Computed values

Formula; Case; Functional; Remark; Cross section at the 1st of 4 maxima in the O K-edge NEXAFS spectrum [Mb]; σ_peak (O K-edge, 2nd of 4 peaks) [Mb]; Peak absorption cross section σ_peak at the oxygen K edge (3rd peak out of 4) [Mb]; O K-edge XAS peak cross-section (peak 4 of 4) [Mb]
amorphous InGaZnO4 of low density (4.75 g/cm³); O atom (neighbours Ga at 1.82 Å (which has 4 O), In at 2.19 Å (5 O), In at 2.22 Å (5 O)), defect-free, quenched sample 4, 1 eV broadening, energy scale calibrated to ZnO's measured peak; LAK with a full core hole on r²SCAN geometries; "not checked against measurements; a learned potential made the glass"; 0.91; 0.81; 0.41; 0.39